O-substituted AlN (P63mc, N-site dopant fraction 2.78%, dopant concentration 1.3×10²¹ cm⁻³), periodic array of neutral dopants, at the undoped r2SCAN lattice | DFT-r2SCAN (remark: not checked against measurements) | change from spin-orbit coupling in the Fermi level's depth in the band (undoped host with as many electrons in rigid bands): 0.000 eV
a single Mn adatom at a B step (with a triangular microfacet) of Hf(0001) | DFT-PBEsol (remark: functionals disagree on its spin) | energy at the step's foot relative to the terrace: -0.706 eV
ZnSe (space group F-43m) doped with Li to 1.4×10²¹ cm⁻³ (6.25% substitution of Zn), periodic array of neutral dopants, at the undoped r2SCAN lattice | DFT-r2SCAN (remark: not checked against measurements) | mean linear lattice strain if the cell were freed: -0.054 % | linear lattice strain per dopant density: -0.39 Å³ | calculated change in the band gap from the dopants' lattice strain alone: 0.007 eV
hydroxylated ($\bar{1}$11) surface of monoclinic HfO$_2$ with 2.3 terminal OH/nm² and 2.3 bridging OH/nm², band of the Ru-O stretch of OH bonded to Hf and Ru (mixed with the bend of OH bonded to Hf and Ru; one mode per cell) at the reacting site after the step O-H* + Ru(EtCp)(dmpd) → O-Ru(EtCp)* + Hdmpd (dmpd = 2,4-dimethylpentadienyl), 1.3 nm² cell | rev-vdW-DF2 (remark: such values missed their lab check in r2SCAN+rVV10; the product may have lower forms; less sure, as it couples to atoms that were held) | harmonic wavenumber: 487 cm-1
HCOOH on the 2×1 reconstructed Ge(100) surface terminated by one Cl per dimer atom, coverage 0.78 per nm², intact | r2SCAN+rVV10 | shortest hydrogen bond (O-H···Cl, from the adsorbate's H to the acceptor): 2.17 Å | largest change in C-O bond length on adsorption: -0.032 Å | largest change in O-H bond length on adsorption: 0.012 Å | largest change in C-H bond length on adsorption: -0.004 Å
c-In$_2$O$_3$, cadmium-for-indium substitution, charge 0, spin 1/2, on the In site with 6 O at a mean 2.19 Å, about C2 symmetry, nucleus: In with 6 O at 2.13 to 2.24 Å, 2.24 Å from the atom with the most spin, mean of 2 alike | DFT-HSE06 (remark: the isotropic part lacks core polarization) | isotropic ¹¹⁵In hyperfine coupling a: -72.8 MHz | axial ¹¹⁵In hyperfine coupling b (A∥ = a + 2b): 0.41 MHz
V_Ga near the interface of pseudomorphic Al$_{0.25}$Ga$_{0.75}$N on GaN(0001), 1.0 Å into the Al0.25Ga0.75N from interface 2, the N face, (000-1), of GaN against Al0.25Ga0.75N, at a site bonded to 4 N | DFT-HSE06 (remark: one site in one model; the defect moves or rebonds away from this site; a broken-symmetry spin state; this method missed its lab check) | effective correlation energy U (charge +1): 0.06 eV
amorphous Ga-Zn-O with Ga:Zn = 1:5, Zn atom (bonded to 4 O; 3.53 Å from the defect) at an O vacancy holding two H (charge +2; as one H on metal and a hydroxyl; the missing O was bonded to 1 Ga and 3 Zn; nearest metals Ga at 1.7 Å, Zn at 2.1 Å, Zn at 2.1 Å, Zn at 2.3 Å and Zn at 3.4 Å) | LAK on r2SCAN geometries (remark: such values missed their lab check; a learned potential made the glass) | quadrupole coupling C_Q of ⁶⁷Zn: 16.3 MHz
amorphous In-Zn-O with In:Zn = 1:2, Zn atom (bonded to 4 O at 1.86 to 2.03 Å), defect-free, quenched sample 6 | r2SCAN with semicore states (remark: such values missed their lab check; a learned potential made the glass) | quadrupole coupling C_Q of ⁶⁷Zn: 30.5 MHz
c-Si, defect pair of oxygen in an interstitial position and nitrogen on a lattice site, net spin 1 μB at charge 0 and 0 μB at charge -1 | DD-r2SCAN (remark: from an extrapolated curve; such barriers missed their lab check, and real ones can be far lower) | classical capture barrier from the configuration-coordinate curves (hole capture at charge -1): 0.41 eV
gaseous Fe(O2CH), name: (formato)iron | binary-encounter-Bethe (BEB) theory on G0W0 levels//ωB97X-D3(BJ) (remark: not checked against measurements; a ground state's spin is unsure) | total electron-impact ionization cross section at 8 eV: 0.0483 Å² | total electron-impact ionization cross section at 10 eV: 0.380 Å² | total electron-impact ionization cross section at 12 eV: 0.745 Å² | total electron-impact ionization cross section at 15 eV: 1.60 Å² | total electron-impact ionization cross section at 20 eV: 3.20 Å² | total electron-impact ionization cross section at 30 eV: 5.64 Å²
reaction Ru(cymene)(tmm)* → Ru(tmm)* + cymene* on Ru(0001) precovered with 5.0 H per nm², 1.59 nm² cell, cymene: p-cymene, tmm: trimethylenemethane | RPBE//rev-vdW-DF2 (remark: the search may have missed a lower arrangement of the layer; the saddle is mainly another motion than the bond's breaking; the reactant is unbound in this method, so this means little) | activation barrier from the adsorbed reactant: 0.76 eV
Ti diffusion along the Σ7 (321)[-111] symmetric tilt grain boundary in fcc Al | DFT-PBEsol (remark: the same calculation in r2SCAN missed its lab check; metastable, as the host can rebuild around the defect) | segregation energy from its most stable site in bulk Al (negative if bound): 0.00 eV
hydroxylated m-ZrO$_2$($\bar{1}$11) with 4.5 bridging OH groups per nm², reaction O-Zr(NEtMe)3* + OH → O-Zr(NEtMe)2(OH)* + NEtMe (ligand's substitution by a radical; following O-H* + Zr(NEtMe)4 → O-Zr(NEtMe)3* + HNEtMe; the grafted Zr is bonded to two O of the surface), 1.33 nm² cell | r2SCAN+rVV10 | zero-point correction to the reaction energy (from the separated reactants to the separated products): 0.00 eV
α-Ga$_2$O$_3$:Nb (R-3c) with Nb_Ga on 3.12% of Ga sites, 1.3×10²¹ cm⁻³, periodic array of neutral dopants, at the undoped r2SCAN lattice, no spin-orbit coupling | DFT-r2SCAN (remark: the same calculation in HSE06 missed its lab check; dopant states pin the Fermi level, so the carrier count is an estimate) | calculated change in the band gap on doping (between the host-like band edges): 0.137 eV
amorphous In-Ga-Zn oxide (In:Ga:Zn = 2:1:3), In atom (bonded to 5 O; to 6 O without the defect; 2.58 Å from the defect) at an O vacancy (charge 0; the missing O was bonded to 3 In and 1 Zn; nearest metals In at 1.7 Å, Zn at 1.9 Å, In at 2.5 Å, In at 2.6 Å and In at 3.2 Å) | DFT-r2SCAN (remark: such values missed their lab check, which had only other elements; a learned potential made the glass; includes a lasting rearrangement of the glass) | quadrupole coupling C_Q of ¹¹⁵In: -170 MHz | field-gradient asymmetry η: 0.49
AlN(0001), with three F for every four top Al atoms, surface Al atom (bonded to 3 N; 1.8 Å below the adsorbate-free surface's top heavy atom) beside intact adsorbed EtSH, coverage 1.00 per nm² | HSE06 ΔSCF on r2SCAN+rVV10 geometries (remark: its lab check passed, but had no case like this; the slab has an unscreened polarization field; the slab's own field lowers the top's lines by roughly 0.55 eV against the substrate's; a bond of the surface opens) | core-level Al 2p3/2 binding-energy shift (relative to the substrate's own line): 0.78 eV
(CH3)3CNH2 adsorbed on Ir(111) precovered with 2.9 PF3 per nm², 1.03 nm² cell | rev-vdW-DF2 | net Bader charge on the adsorbate: 0.26 e | work function change on adsorption: -0.91 eV | highest harmonic wavenumber of the adsorbate: 3325 cm-1
reaction Ru(CH$_3$C(CH)C(CH$_2$)CH$_3$)* → Ru* + CH$_3$C(CH)C(CH$_2$)CH$_3$* on Al/Ru-terminated RuAl(110) | optB88-vdW//rev-vdW-DF2 (remark: this method puts whole depositions too far uphill) | reaction energy (each species adsorbed separately): 0.33 eV
amorphous Ga-Zn oxide (Ga:Zn = 5:1), Ga atom (neighbours O at 1.81, 1.82 and 1.87 Å; nearest metal Ga at 2.80 Å; 1.83 Å from the defect) with the most spin in its sphere at an O vacancy with one H 2.5 Å away (charge 0; as H on metal; the missing O was bonded to 2 Ga and 1 Zn; the metals nearest to the vacant site are Ga at 1.7 Å, Ga at 1.8 Å, Zn at 2.4 Å, Ga at 2.9 Å and Ga at 3.1 Å) | DFT-r2SCAN (remark: a learned potential made the glass; this form is never the stable one in HSE06) | net s spin on the atom (in its PAW sphere): 0.060 electrons | net p spin on the atom (in its PAW sphere): 0.103 electrons | net d spin on the atom (in its PAW sphere): 0.014 electrons
reaction Zr(N(CH3)2)(Cp)* → Zr(N(CH3)2)* + (Cp)* on Al-terminated D023-ZrAl3(110) | r2SCAN+rVV10//rev-vdW-DF2 (remark: this method puts whole depositions too far uphill) | reaction energy (each species adsorbed separately): 1.78 eV
Ge dangling bond bonded to two Si atoms and one Ge atom near the interface between SiO$_2$ and fully relaxed Si$_{0.75}$Ge$_{0.25}$(001), 1.4 Å into the Si0.75Ge0.25 from interface 1, total charge 0, reaction: Ge• + H2O → Ge-OH + H | DFT-HSE06 (remark: one path at one site in one model; the bonds that change differ from those named; the released atom ends up bonded, not free; more than one step, with one saddle converged; not checked against measurements) | energy of the transition state relative to the neutral dangling bond alone and H2O in the gas: 2.04 eV
CH$_2$OH on the (321) surface of molybdenum precovered with 3.0 (CH$_3$)$_3$CN species per nm², 1.67 nm² cell | rev-vdW-DF2 (remark: the layer has a lower arrangement that the search missed; the search may have missed a lower arrangement of the layer) | shortest bond from adsorbate C to surface Mo: 2.33 Å | shortest bond from adsorbate O to surface Mo: 2.20 Å | longest C-H bond length within the adsorbate: 1.11 Å | C-O bond length within the adsorbate: 1.48 Å | O-H bond length within the adsorbate: 1.00 Å
single O vacancy near where Al$_2$O$_3$ meets the As-terminated (001) face of In$_{0.5}$Ga$_{0.5}$As, 1.8 Å into the amorphous Al2O3 from interface 1, the upper As-terminated (001) face of In0.5Ga0.5As against Al2O3, at a site bonded to 4 Al | TASK (remark: one site in one model; shallow levels aren't counted) | stable charge across the gap of In0.5Ga0.5As: 0.00 e
loss of one H atom from adsorbed SiHBr$_2$ to the W(110) surface, leaving SiBr$_2$* and H* | harmonic transition-state theory on RPBE//rev-vdW-DF2 (remark: a reactant or product has no intact minimum; further bonds break past the saddle) | log10 of the forward rate constant in s⁻¹ (200 °C): 12.6 | log10 of the forward rate constant in s⁻¹ (300 °C): 12.8 | log10 of the forward rate constant in s⁻¹ (400 °C): 12.9
reaction NiCp2* + H* → Ni(Cp)* + CpH* on Ni/Si-terminated NiSi(010) (axes b < a < c) | harmonic transition-state theory on r2SCAN+rVV10//rev-vdW-DF2 (remark: the same calculation in rev-vdW-DF2 missed its lab check on barriers; the path may rise further; a much lower path may exist; only an estimate, as no saddle converged) | log10 of the forward rate constant in s⁻¹ (200 °C, per site at unit coverages): -3.2 | log10 of the forward rate constant in s⁻¹ (300 °C, per site at unit coverages): -0.4 | log10 of the forward rate constant in s⁻¹ (400 °C, per site at unit coverages): 1.6 | log10 of the backward rate constant in s⁻¹ (300 °C, per site at unit coverages): -23.1
an intermediate of the gas-phase ligand exchange Hf(N(CH3)2)4 + SiH2Cl2 → Hf(N(CH3)2)3Cl + SiH2ClN(CH3)2, singlet, with both the old and the new bonds | PW6B95-D3(BJ)//ωB97X-D3(BJ) (remark: not checked against measurements) | enthalpy at 298 K relative to the separated reactants: -59.9 kJ/mol
anatase TiO$_2$:F (I41/amd) with F_O on 0.781% of O sites, 4.6×10²⁰ cm⁻³, periodic array of neutral dopants, at the undoped r2SCAN lattice, no spin-orbit coupling | TASK on r2SCAN geometries (remark: the same calculation in HSE06 missed its lab check) | optical effective mass along c (undoped host with as many electrons in rigid bands): 5.26 m_e | optical effective mass perpendicular to c (undoped host with as many electrons in rigid bands): 0.570 m_e
amorphous Ti45C30N25, melt-quenched, atoms at rest | LDA + Kubo-Greenwood on PBEsol geometries (remark: the same calculation in r2SCAN missed its lab check on glasses; the true value may be far higher, owing to localization; some light atoms bonded to each other; a learned potential made the glass) | residual resistivity: 283 μΩ cm
the reaction MoOBr2* → MoOBr* + Br* on Mo/Si-terminated tetragonal MoSi2(110) | rev-vdW-DF2 | Mo-Br distance in the transition state (breaking bond): 4.72 Å | magnitude of the transition state's imaginary frequency (rigid slab): 48 cm-1 | net Bader charge on the adsorbate in the transition state: -1.25 e | zero-point correction to the forward barrier: -0.02 eV
bare β-Si3N4(10-10), Cl atom (bonded to Si of the surface) of reacted BCl3 (split into BCl2 (on N) and Cl (on Si)), coverage 0.76 per nm² | r2SCAN+rVV10 (remark: other products may be lower) | bond length Cl-Si (to the surface): 2.03 Å | height above the adsorbate-free surface's top heavy atom: 2.4 Å
clean Ge(001)-(2×1) apart from the reaction site, reaction Cl* + H* → HCl(g) (recombinative desorption) at facing atoms of two dimer rows (Ge-Cl and Sn-H), 2.56 nm² cell | HSE06-D3(BJ)//r2SCAN+rVV10 (remark: r2SCAN+rVV10 missed its lab check on barriers) | activation barrier: 1.12 eV | reverse barrier (from the adsorbed products): 0.32 eV | overall barrier (largest rise from any state to a later one, desorption included): 1.18 eV